First-principles data

formula	space group	case	theory	computed bandgap [eV]
TlMgGaCl6	P312, no. 149	cell parameters taken from TlMgInCl6	PBEsol	3.1
ZnSiN2	R3m, no. 160	at p = 9 GPa	GW (G0W0 from r2SCAN)	2.4